Calculated properties

We ran r2SCAN+U+rVV10 on tetragonal Fe1 I4 Li1 (P-42c) and found that its mean Bader basin volume (Li) is 4.1 Å³, its mean Bader basin volume (Fe) is 14.3 Å³ and its mean Bader basin volume (I) is 52.2 Å³. When orthorhombic Au1 Mo1 Ti3 (Cmcm) is calculated with DFT (r2SCAN), the mean Bader basin volume (Ti) is 11.9 Å³, the mean Bader basin volume (Mo) is 21.0 Å³ and the mean Bader basin volume (Au) is 23.8 Å³.